Q: What does hybrid DFT (HSE06) give for a Mn substitutional on Al in wurtzite AlN (charge -1, spin 5/2, about C3v symmetry, nucleus: Al with 4 N at 1.85 to 1.90 Å, 3.09 Å from the atom with the most spin, mean of 3 alike)?
A: The quadrupole coupling eQVzz/h of ²⁷Al is -2.68 MHz, the field-gradient asymmetry η is 0.21, the net spin on the atom (in its Voronoi cell) is 0.006 electrons, the net s spin on the atom (in its PAW sphere) is 0.001 electrons, the net p spin on the atom (in its PAW sphere) is 0.001 electrons and the net d spin on the atom (in its PAW sphere) is 0.002 electrons.